Computed values

| Compound | Symmetry | System | Theory | Remark | Total magnetic moment per atom [Bohr magnetons per atom] |
|---|---|---|---|---|---|
| iron(II) chloride | - | ultrathin sheet, two layers, parallel, Cl over Cl | r2SCAN+rVV10 | - | 1.33 |
| BaSrFeRuO6 | F-43m | 1 + 1 superlattice | DFT-PBEsol | not the ground state; doubtful: two programs disagree under PBEsol | 0.44 |
| KRbTiCl5 | Pmm2 | 2 + 2 superlattice | hybrid DFT (HSE06) | - | 0.12 |
| Mo4Fe | I4/m | - | DFT-PBEsol | - | 0.45 |
| Sr2MnZnO2Se2 | P3m1 | - | hybrid DFT (HSE06) | - | 0.62 |
| Ir2Co3Ni3 | Pmm2 | 1 + 1 superlattice | HSE12s | - | 1.39 |
| CeCuOS | P4/nmm | - | DFT-PBEsol | - | 0.24 |
| MnCoPtAl | F-43m | - | DFT (r2SCAN) | - | 1.25 |
| HfFeIr2Co2Ga2 | P-4m2 | - | r2SCAN-L | - | 0.51 |
| HfZrFe7 | Cm | 1 + 1 superlattice | DFT (r2SCAN) | - | 1.67 |
| HfTiCl6 | P-31m | - | DFT (LDA) | doubtful: the k-mesh, or the interpolation on it, may be too coarse | 0.07 |
| CrCoSi | P63/mmc | - | DFT-PBEsol | - | 0.60 |